DFT results

Task: estimate the rSCAN result for Mo2CuAl5 in P4/mmm.
Answer: D(E) averaged from about 0.4 eV below to about 0.4 eV above EF 0.125 states/eV per atom

Q: What does r²SCAN give for the (0001) facet of delta-Al3Ni2 (film thickness 4.9 Å) (remark: doubtful: it includes the strain energy of another functional's geometry)?
A: The surface energy is 1.82 J/m^2.

Task: estimate the DFT-LDA result for a two-dimensional crystal of arsenolamprite (As) (2-layer slab).
Answer: cleavage energy 0.49 J/m^2

Task: estimate the BLYP+D3 result for P substituting for Se (next to 3 Sb) in a sheet of BiSbSe3 (1 in 21) (remark: doubtful).
Answer: work function Φ 5.23 eV

Q: What does PBEsol+D3 give for β-InSe?
A: The volume is 28.7 Å^3/atom.

Q: What does MACE-MPA-0 (machine-learned potential) give for the (11-20) facet of trigonal HfMoCN in P3m1, #156 (film thickness 6.0 Å)?
A: The surface energy is 2.04 J/m^2.

Q: What does r²SCAN give for the (100) facet of tetragonal TiVO4 in P-42_1m, #113 (film thickness 4.6 Å)?
A: The D(E) averaged from about 0.2 eV below to about 0.2 eV above EF is 0.250 states/eV per atom, the spin polarization near the Fermi level is 100 % and the maximum site-projected spin moment is 0.944 μ_B.

Q: What does GGA-PBEsol give for cubic AgCuNiSn in F-43m, #216?
A: The B0 is 140 GPa.

Q: What does GGA-PBE give for tantalum substituting for titanium (TaTi) (site 2 of 3) in monoclinic ordered TiGe0.25Si1.75 in C2, #5 (1-in-8 replacement)?
A: The D(E) averaged from about 0.4 eV below to about 0.4 eV above EF is 0.323 states/eV per atom.

Task: estimate the GGA-PBEsol result for monoclinic TiVSiGe in Cm, #8.
Answer: D(E) averaged from about 0.4 eV below to about 0.4 eV above EF 0.676 states/eV per atom and mixing enthalpy with respect to Pmm2 TiVGe2 and Pmm2 TiVSi2 11.46 meV atom⁻¹

Task: estimate the DFT-LDA result for the (101) facet of tetragonal TiSb2 in I4/mcm, #140 (film thickness 10.8 Å).
Answer: D(E) averaged from about 0.2 eV below to about 0.2 eV above EF 0.629 states/eV per atom

Task: estimate the r²SCAN result for a neutral Ga-on-As antisite (site 2 of 2) in Al3Ga3As4Bi2 in Cm (48-atom cell).
Answer: calculated maximum bandgap in the neighbourhood of the Fermi energy 0.369 eV and calculated gap between the highest occupied and lowest unoccupied levels 0.000 eV

Q: What does GGA-PBEsol give for Mo substituting for Ta in Be2Ta in Fd-3m (1 in 8)?
A: The D(E) averaged from about 0.4 eV below to about 0.4 eV above EF is 0.601 states/eV per atom.

Q: What does GGA-PBEsol give for tetragonal ordered Ge0.5Si0.5O2 in P-42_1m, #113?
A: The length of lattice vector a is 4.305 angstrom, the c-axis lattice parameter is 5.581 angstrom, the density ρ is 5.289 g/cm³, the mean nearest-neighbour distance is 1.795 angstrom and the shortest interatomic distance d_min is 1.779 angstrom.

Task: estimate the MACE-MPA-0 (machine-learned potential) result for orthorhombic CsRbSe3 in Cmc2_1, #36.
Answer: formation energy from the elements -0.83 eV per atom

Task: estimate the DFT-LDA result for Cu substituting for Ag in AgAl6 in C2/m (1 in 4) (remark: doubtful).
Answer: D(E) averaged from about 0.4 eV below to about 0.4 eV above EF 0.371 states/eV per atom